Calculated properties

* single W self-adatom on W(110) under 1.5% biaxial compression: GGA-PBEsol (remark: not checked against measurements) surface migration energy by the hopping mechanism, easiest direction 0.939 eV
* amorphous Si3N4 with 4.3 NH2 and 4.3 NH per nm², reaction N-H* + Hf(OtBu)4 → N-Hf(OtBu)3* + tBuOH (Hf(OtBu)4 = tetrakis(tert-butoxo)hafnium) at a full inhibitor layer of acetylacetone (enol) (bound by Hacac + NH2* → C5H7O2* + NH3; 3.4 per nm²), less one molecule per cell,, 1.16 nm² cell: HSE06-D3(BJ)//r2SCAN+rVV10 (remark: not checked against measurements; a higher saddle may lie on the way; crowded by its periodic images; its edge-sharing tetrahedra may be unusually reactive; one patch of a glass that a learned potential made; the slab has a lower form) activation barrier from the adsorbed state 4.24 eV
* the gas-phase silylation WOCl4 + Si2H6 → WO(SiH3)Cl3 + SiH3Cl: PW6B95-D3(BJ) on a saddle from the learned potential OrbMol-v2 (remark: not checked against measurements; DFT didn't confirm this saddle) electronic energy of the singlet transition state relative to the separated reactants 107.4 kJ mol⁻¹
* amorphous SiOCN with 11% H (modelled as Si40O40N18C10H14), reaction Si-N + H2 → Si-H + H-N of one molecule with one Si-N bond, at one 1.73 Å bond picked for a low transition state, with the attacked Si bonded to 2 O, 1 N and 1 C, and the leaving N to 3 Si at angles of 107° and 135° to the bond: r2SCAN+rVV10 (remark: the glass is a bond-switching model; the highest of 2 saddles; the attacked bond doesn't fully break) change in zero-point energy from the isolated gas molecule and empty glass to the transition state 0.21 eV
* supported Al_6 cluster on θ-TaN(0001) terminated by a complete NH layer at the next N positions, lowest-energy isomer identified, without surface reaction: RPBE (remark: the same calculation in r2SCAN+rVV10 missed its lab check; a lower flat form between the capping groups may have been missed; rests on an intact structure that is metastable against reacting with the surface; a cluster changed between flat and heaped in this method; the flat form may be barely stable, or a saddle; an idealized termination) dissociation energy into adsorbed 4-atom and 2-atom clusters -0.03 eV
* hydroxyl-covered (0001) face of alpha-Al2O3 bearing 15.3 bridged OH groups per square nanometre, C atom (in C13H17HfO; bonded to 3 H and C; C-C 1.49 Å) of the adsorbed product of the step O-H* + Hf(MeCp)2Me(OMe) → O-Hf(MeCp)2(OMe)* + CH4, adsorbed at an areal density of 0.73/nm²: r2SCAN+rVV10 (remark: the product may have lower forms) d_C-H 1.09 angstrom, height h above the top non-H atom of the adsorbate-free slab 4.4 angstrom
* isolated system of one neutral nickel atom and one neutral thallium atom, positive sign corresponds to δ+ on Tl, lowest electronic state obtained: scalar-relativistic r2SCAN dipole moment with the atoms 0.35 Å apart -2.44 D, dipole moment with the atoms 0.4 Å apart -2.97 D, dipole moment with the atoms 0.45 Å apart -0.94 D, dipole moment with the atoms 0.5 Å apart -1.03 D, dipole moment with the atoms 0.6 Å apart -0.07 D, dipole moment with the atoms 0.7 Å apart 0.93 D
* CHCHCHCCH* → CHCHCCH* + CH* on Si-terminated IrSi(011) (lattice parameters b < a < c): harmonic transition-state theory on r2SCAN+rVV10//rev-vdW-DF2 (remark: the same calculation in rev-vdW-DF2 missed its lab check on barriers) log10(k_f/s⁻¹) at 200 °C -2.1, log10(k_f/s⁻¹) at 300 °C 0.6, log10(k_f/s⁻¹) at 400 °C 2.5, lg(k_rev/s⁻¹) at 300 °C, site-normalised, unit coverages 5.5